{"formula": "In8P3As5", "sg": "Cm", "case": "Pb substituting for In (site 6 of 6), 1 in 16", "xc": "DFT (LDA)", "remark": "doubtful: it includes the strain energy of another functional's geometry", "substitutional energy [eV]": 1.14}